Within PBE, Pb3ZrTi2O9 in P4/mmm is found to have a volume of 13.3 Å³ per atom. rocksalt InN (-2.25% biaxial strain in the (001) plane, other dimensions held) was studied in MACE-MPA-0 (machine-learned potential), where its lowest zone-centre optic mode frequency (negative when imaginary) equals 200.7 cm^-1.